First-principles data

r2SCAN gives SmGaTe2 [R-3m] a density of 6.10 g/cm³ and an energy above competing phases of 96 meV/atom.
r2SCAN+rVV10 predicts that Ba2Zn5Ge3 [P4mm] has a density of 6.43 g/cm³, an energy above competing phases of 21 meV/atom, a cohesive energy of 2.93 eV/atom and a states at Fermi level of 0.31 per eV per atom.
r2SCAN+rVV10 gives monoclinic gallium oxide a density of 5.98 g/cm³, an energy above competing phases of -358 meV/atom and a cohesive energy of 5.07 eV/atom. Measurements on it find a density of 5.95 g/cm³ (β) and a cohesive energy of 4.94 eV per atom (heats of formation).
r2SCAN predicts that In2MoO6 [P42/mnm] has a density of 6.32 g/cm³ and a cohesive energy of 4.93 eV/atom.